La2H5 (space group I41/amd), crystal structure from r2SCAN
functional: r²SCAN+SOC + Boltzmann transport with a constant mean free path
remark: not checked against measurements
[ρ(B) − ρ(0)]/ρ(0) (orbital, B ⊥ J, mean of three axes, Bλ = 100 T nm): 1.2 %
[ρ(B) − ρ(0)]/ρ(0) (orbital, B ⊥ J, mean of three axes, Bλ = 1000 T nm): 34 %
longitudinal orbital MR (three-axis average, field × mean free path = 100 T nm): 0.27 %
longitudinal orbital MR (three-axis average, field × mean free path = 1000 T nm): 7.5 %

amorphous SiO2 with 4.1 OH per nm², bis(ethylcyclopentadienyl)ruthenium adsorbed on a full inhibitor layer of 1,3-dimethylimidazol-2-ylidene (bound by IMe + H* → C5H9N2*; 0.7 per nm²), 1.45 nm² cell
functional: transition-state theory on HSE06-D3(BJ)//r²SCAN+rVV10
remark: not checked against measurements; one patch of a glass that a learned potential made; the slab has a lower form; with estimated vibrations
Arrhenius E_a for molecular desorption at 250 °C: 1.03 eV
log10(k_des/s⁻¹) for molecular desorption at 150 °C: 6.0
log10(k_des/s⁻¹) for molecular desorption at 250 °C: 8.3
log10(k_des/s⁻¹) for molecular desorption at 350 °C: 9.9

SiClCH3* → CH3* + SiCl* on the Si-terminated (10-11) surface of hexagonal MoSi2
functional: RPBE//rev-vdW-DF2
remark: not checked against measurements
reaction energy with each species adsorbed separately: -0.21 eV

reaction CClBr⁺(g) → CCl⁺(g) + Br(g)
functional: ωB97M-V//ωB97X-D3(BJ)
remark: not checked against measurements
fragmentation energy at 0 K: 2.37 eV

monoclinic Hf0.5Zr0.5O2, space group P21/c, doped with lead (9.38% of cation sites) and containing 4.69% compensating oxygen vacancies, fully relaxed, single Zr15Hf14Pb3O61 SQS
functional: r²SCAN+rVV10
effective coordination number of lead: 5.2
average bond length of Pb: 2.417 Å
effective coordination number of hafnium: 6.3
average bond length of Hf: 2.112 Å
effective coordination number of zirconium: 6.4
average bond length of Zr: 2.134 Å

Cl_O in amorphous In-Ga-Zn-O (In:Ga:Zn = 4:1:1), O site originally coordinated by Zn (2.02 Å) and three In (2.16, 2.16, 2.39 Å), E_F at the CBM, referenced to ½Cl2 and ½O2
functional: HSE
remark: a learned potential made the glass; not checked against measurements; one site in one model
charged-state formation energy (q = +1): 1.07 eV
charged-state formation energy (q = -1): 2.99 eV

Ti-doped InGaZnO4 (R3m, 6.25% of Zn sites, 7.7×10²⁰ cm⁻³), ordered uncharged dopants in a crystal with separate gallium and zinc layers, r2SCAN-optimized lattice of the undoped material, spin-orbit effects ignored
functional: TASK on r²SCAN geometries
remark: not checked against measurements
penetration of the Fermi level into the conduction band of the impurity-free host with as many electrons in a uniform positive background: 1.341 eV

underdense amorphous InGaZnO4 of density 5.53 g/cm³, O vacancy (charge +1; the missing O was bonded to 1 In, 1 Ga and 1 Zn; nearest metals Ga at 1.9 Å, In at 2.1 Å, Zn at 2.7 Å, Zn at 2.8 Å and Zn at 3.4 Å)
functional: HSE06 on r²SCAN geometries
remark: not checked against measurements; a learned potential made the glass; it may ionize in a larger cell; this form is never the stable one in HSE06
rms width of the whole ESR spectrum from In, Ga and H hyperfine coupling: 114.1 mT
residual In, Ga and H hyperfine-induced ESR width without the dominant nucleus (SD of the full spectrum about its centre): 42.0 mT
spin-density participation ratio normalised to a cell of about 170 atoms: 0.053

rutile GeO2 (space group P42/mnm), C atom occupying an O lattice site, BTE-RTA at 300 K, neutral defect density of 1e20 cm^-3
functional: HSE06 (partly with r²SCAN force constants) + T-matrix and Boltzmann transport
remark: the same calculation in r2SCAN missed its lab check; the change in the bonds probably reaches beyond the atoms calculated
frequency up to which the spectral thermal conductivity integrates to 50% of κ_lat: 3.9 THz
phonon mean free path Λ corresponding to a normalized cumulative thermal conductivity of 50%: 68 nm

NiSi (space group Pnma), free-standing [001] nanowire (d = 0.74 nm), 20 atoms per unit cell, composition Ni10Si10
functional: r²SCAN
remark: not checked against measurements; partly reconstructed from the ideal cut
E − E_bulk per atom at 0 K: 0.859 eV per atom
energy relative to bulk, normalised to the nominal surface area (T = 0 K): 2.13 J m⁻²

the gas-phase reaction Hf(CH3)2Cp2 + SiH3NHSiH3 → Hf(N(SiH3)2)(CH3)Cp2 + CH4, second reactant: a molecular model of an imide bridge; surface modeled: silicon nitride
functional: ωB97X-D3(BJ)
activation entropy at 298 K and 1 bar relative to the separated reactants on the singlet surface: -233.5 J/(mol K)
ΔE_ZPE (singlet TS minus separated reactants): 6.3 kJ/mol

clean Cu(111), reaction SiH(NMe2)3 → Si(NMe2)3* + H* (SiH(NMe2)3 = tris(dimethylamino)silane), 0.88 nm² supercell
functional: RPBE//r²SCAN+rVV10
remark: r2SCAN+rVV10 missed its lab check on barriers
activation barrier from the adsorbed state: 0.27 eV
E_TS − E(separated reactants): 1.45 eV

Hf0.5Zr0.5O2 (polar orthorhombic Pca2₁) doped with Lu on 6.25% of the cation sublattice and charge-balanced by vacancies on 1.56% of O sites, unstressed, one Hf15Zr15Lu2O63 SQS, uniform polarization inversion, SA-type oxygen displacement across the cation planes, Pbcm structure on the path
functional: LDA
remark: the same calculation in r2SCAN+rVV10 missed its lab check; real films switch at far lower fields
intrinsic switching field from the maximum slope of the energy path, forward: 18.3 MV/cm
intrinsic switching field from the maximum slope of the energy path, backward: 16.6 MV/cm

gas-phase reaction Mo(OEt)5 → MoH(OEt)4 + MeCHO
functional: r²SCAN-D4//PBE0-D3(BJ)
remark: not checked against measurements
reaction enthalpy change, ΔH_rxn (298 K): 181.0 kJ/mol

clean NiAl(110), C atom (bonded to 3 H and N) of intact adsorbed HNEtMe, adsorbate coverage of 1.08 per nm²
functional: PBEsol ΔSCF on r²SCAN+rVV10 geometries
remark: not checked against measurements; the hole is probably overscreened in this small cell
core-level C 1s binding-energy shift (relative to C bonded to 3 H and N in gaseous HNEtMe, after adding the adsorbate-free surface's work function): -0.55 eV

Ga2O3 in the amorphous phase, Ga atom (bonded to 5 O; 3.33 Å from the defect) at an O vacancy holding two H (charge +2; as one H on metal and a hydroxyl; the missing O was bonded to 3 Ga; nearest metals Ga at 1.8 Å, Ga at 1.8 Å, Ga at 2.6 Å, Ga at 3.1 Å and Ga at 3.5 Å)
functional: r²SCAN
remark: not checked against measurements; a learned potential made the glass; without the cell's charged background, about 0.2 eV higher per unit of positive charge; with the core hole its sign may differ
initial-state gallium 1s core-electron binding energy minus its mean value in the film without defects: 0.36 eV
Ga 1s binding energy shift without final-state effects, relative to the same atom in the absence of the defect: 0.39 eV